Simulation summary

DFT (PBE) gives AlCuLi4S4 (I-42m) a density of 2.44 g/cm³, an energy above competing phases of 93 meV/atom and a cohesive energy of 3.62 eV/atom.
r²SCAN+D3 gives Mg(OH)2·H2O (C2) a density of 2.05 g/cm³ and an energy above competing phases of 41 meV/atom.
r²SCAN+rVV10 predicts that CsIO6Pb (P312) has a density of 5.47 g/cm³, an energy above competing phases of 54 meV/atom and a cohesive energy of 3.39 eV/atom.
DFT (r2SCAN) predicts that CsLi3Te2 (P4/nmm) has a density of 3.89 g/cm³, an energy above competing phases of 17 meV/atom and a cohesive energy of 2.87 eV/atom.
r²SCAN+U predicts that CsLi2FeF6 (Imm2) has a density of 3.61 g/cm³ and an energy above competing phases of 36 meV/atom.
r²SCAN+rVV10 gives O7P2V (Fdd2) a density of 2.99 g/cm³, an energy above competing phases of 28 meV/atom and a cohesive energy of 5.63 eV/atom.
r²SCAN+rVV10 predicts that BaS4Y2 (Cmcm) has a density of 4.10 g/cm³, an energy above competing phases of 29 meV/atom and a cohesive energy of 5.80 eV/atom. In experiments on BaS4Y2 (CaFe2O4 type, Pnma), the density is 4.03 g/cm³ (X-ray density).
r²SCAN+D4 gives Bi2Ge3Te6 (Cm) a density of 6.68 g/cm³ and an energy above competing phases of 70 meV/atom. Experimentally, Bi2Ge3Te6 (hexagonal, R-3m) has a density of 7.15 g/cm³.
r²SCAN+rVV10 gives GeNa2Pt (P63/mmc) a density of 6.55 g/cm³, an energy above competing phases of 47 meV/atom, a cohesive energy of 3.46 eV/atom and a states at Fermi level of 0.53 per eV per atom.
DFT (r2SCAN) gives GaRuU (P-62m) a density of 12.36 g/cm³, an energy above competing phases of -26 meV/atom, a cohesive energy of 5.32 eV/atom and a states at Fermi level of 0.94 per eV per atom.
r²SCAN+D4 gives Si3BrCl6 (R-3) a density of 2.31 g/cm³ and an energy above competing phases of 229 meV/atom.
r²SCAN+rVV10 predicts that Ge2MgO6Pb (C2/c) has a density of 6.22 g/cm³, an energy above competing phases of 4 meV/atom and a cohesive energy of 5.06 eV/atom.
r²SCAN+rVV10 gives BaBe(OH)4 (P-1) a density of 3.68 g/cm³ and a cohesive energy of 4.59 eV/atom.
DFT (r2SCAN) gives HMgPd3 (Pm-3m) a density of 9.01 g/cm³, an energy above competing phases of -24 meV/atom, a cohesive energy of 3.72 eV/atom and a states at Fermi level of 0.65 per eV per atom.
DFT (r2SCAN) gives Ca2Ir3Al (R-3m) a density of 10.64 g/cm³, an energy above competing phases of 2 meV/atom, a cohesive energy of 5.50 eV/atom and a states at Fermi level of 0.62 per eV per atom.
DFT (r2SCAN) predicts that B27 hafnium monoboride has a density of 12.18 g/cm³, a cohesive energy of 7.10 eV/atom and a states at Fermi level of 0.377 per eV per atom. In experiments on it, the density is 12.19 g/cm³ (orthorhombic, theoretical density).
DFT (r2SCAN) predicts that CNNbTa (R3m) has a density of 11.24 g/cm³, a cohesive energy of 7.61 eV/atom and a states at Fermi level of 0.40 per eV per atom.
r²SCAN+rVV10 predicts that C15Th2 (C2/m) (spin polarization neglected) has a density of 5.74 g/cm³, a cohesive energy of 7.58 eV/atom and a states at Fermi level of 0.26 per eV per atom.
r²SCAN+rVV10 predicts that Cl5La4Rh (Immm) has a density of 4.99 g/cm³, an energy above competing phases of 38 meV/atom, a cohesive energy of 5.03 eV/atom and a states at Fermi level of 0.48 per eV per atom.
DFT (PBE) gives HfO2 (Pbcn) a density of 9.28 g/cm³ and a cohesive energy of 7.66 eV/atom. In experiments on HfO2 (phase not stated), the cohesive energy is 7.98 eV per atom (atomization enthalpy at 298 K, from measured heats, thermochemical cycle). In experiments on HfO2 (tetragonal, P42/nmc), the density is 10.01 g/cm³ (theoretical density).
DFT (PBE) gives H6MnSrY (P4/nmm) a density of 4.26 g/cm³, an energy above competing phases of -44 meV/atom and a cohesive energy of 3.12 eV/atom.
DFT (r2SCAN) predicts that marcasite manganese diantimonide (spin polarization neglected) has a density of 8.03 g/cm³, a cohesive energy of 2.52 eV/atom and a states at Fermi level of 1.47 per eV per atom.
r²SCAN+rVV10 gives MnRbSbSe3 (Cmc21) a density of 4.77 g/cm³, an energy above competing phases of 41 meV/atom and a cohesive energy of 3.36 eV/atom.
DFT (r2SCAN) predicts that FeGe (iron monogermanide) (I-4m2) (spin polarization neglected) has a density of 7.72 g/cm³, a cohesive energy of 3.39 eV/atom and a states at Fermi level of 2.241 per eV per atom.